Calculated properties

Calculations on Ti5Si3O in P63/mcm with MS-B86bl yield an electronic density of states near the Fermi level (within about 0.4 eV) of 0.509 states/eV per atom. Calculations on the Rb₂MoO₂S₂(001) surface in C2/c, no. 15 (12.7 Å film) with GGA-PBEsol yield an ionisation energy of 5.72 eV. Calculations on Zn₄S₃Te in Amm2, no. 38 with r²SCAN yield a calculated largest Eg near the Fermi energy of 1.184 eV and a calculated highest occupied to lowest unoccupied eigenvalue gap of 1.184 eV. With HSE, we obtain for the HgZn₂S₂Se(112̄0) surface in P3m1, no. 156 (9.9 Å film) an ionisation energy of 6.33 eV. With HSE, we obtain for neutral antisite antimony on the gallium sublattice (site 3 of 3) in In₃Ga₃As₄Sb₂ in Pmm2, no. 25 (24-atom cell, from the pure elements) (remark: doubtful: it includes the strain energy of another functional's geometry) an energy of formation of 2.14 eV. With HSE, we obtain for neutral antisite scandium on the zirconium sublattice in Sc₄ZrCu in P4/mmm, no. 123 (24-atom cell, from the pure elements) (remark: doubtful: it includes the strain energy of another functional's geometry) an energy of formation of 0.15 eV. With r²SCAN, we obtain for the CaVAs₂O₈(100) surface in C2/m, no. 12 (12.0 Å film) a maximum atom-resolved spin moment of 0.190 Bohr magnetons. Calculations on Co₄Pd₃Pt₃Ni₂ in P1, no. 1 with EAM (force field) yield a modulus of rigidity (Hill average) of 62.43 GPa, an isotropic Young's modulus in the Voigt–Reuss–Hill (VRH) scheme of 170.5 GPa, a highest Γ-point phonon frequency of the simulation cell of 265.7 cm^-1, an energy of mixing ΔE_mix (reference states: Co₂Pd₃Ni and Co₂Pt₃Ni, both in space group Cm) of 8.765 meV/atom, a ν (Hill average) of 0.366 and a polycrystalline P-wave velocity of 4.682 km/s. Calculations on Br substituting for Se (site 4 of 4) in AlSe in P63mc (1 in 24) with r²SCAN+D3(BJ) yield a ΔE_sub of 1.29 eV. With DFT-LDA, we obtain for MnFe2Pd3Ni3 in R32 a calculated VBM–CBM gap of 0.00 eV. Calculations on a nickel atom occupying a cobalt lattice site (16-fold site) in HfCo₅ in F4̄3m, no. 216 (1 in 20) with r²SCAN (remark: doubtful: it includes the strain energy of another functional's geometry) yield a ΔE_sub of -0.08 eV. With r²SCAN+D3(BJ), we obtain for O substituting for F (site 2 of 6) in a sheet of ZnBi2F12 (8.33% O) a conduction band minimum below the vacuum level of 8.40 eV. Calculations on the Pb₃SnS₃Se(112̄0) surface in R3m, no. 160 (10.4 Å film) with HSE (remark: doubtful: the cell's symmetry or starting geometry may have kept it from a lower structure) yield a specific surface energy of 0.30 J/m2. With DFT-LDA, we obtain for Sn substituting for Ga in Sc2ZnGa in P4/mmm (1 in 8) (remark: doubtful: it includes the strain energy of another functional's geometry) a ΔE_sub of 0.13 eV. Calculations on the (010) surface of GaAl4As2Sb3 in Cm (6.3 Å film) with HISS+SOC yield an ionisation energy of 5.62 eV. Calculations on the LaNiGe₂(001) surface in Pnma, no. 62 (10.5 Å film) with HSE yield a calculated VBM–CBM gap of 0.00 eV. With AM05, we obtain for SrMg₂InSn in I4mm, no. 107 (remark: doubtful: it includes the strain energy of another functional's geometry) a ΔHf of -0.41 eV atom⁻¹. With r²SCAN, we obtain for the Hf₃Zn₂(110) surface in P4/mmm, no. 123 (6.8 Å film) a specific surface energy of 1.88 J/m2. Calculations on an aluminum atom occupying a zinc lattice site in BaMgZn₂Ga₂ in P3̄m1, no. 164 (1 in 18) with DFT-LDA yield an electronic density of states near the Fermi level (within about 0.4 eV) of 0.452 states/eV per atom. Calculations on HoNi₂B₂C in I4/mmm, no. 139 with SevenNet-0 (machine-learned potential) yield a ΔHf of -0.56 eV atom⁻¹. With PET-OMat-S (machine-learned potential), we obtain for a neutral vacant indium site (site 4 of 6) in In₆AlSb₇ in P1, no. 1 (28-atom cell, from the pure elements) an energy of formation of 2.19 eV. With DFT-LDA, we obtain for a lithium atom occupying an aluminum lattice site in Co₂AlSi₂ in P3̄m1, no. 164 (16.7% Li) an electronic density of states near the Fermi level (within about 0.4 eV) of 0.419 states/eV per atom. Calculations on TiPdGe in P6̄2m, no. 189 with r²SCAN yield an electronic density of states near the Fermi level (within about 0.4 eV) of 0.576 states/eV per atom. Calculations on CuAg3V4O12 in Immm with GGA-PBEsol (remark: doubtful: the cell and its end members may not have kept one structure) yield an energy of mixing ΔE_mix (reference states: CuVO₃ and AgVO₃, both in space group Im3̄) of -1.888 meV/atom.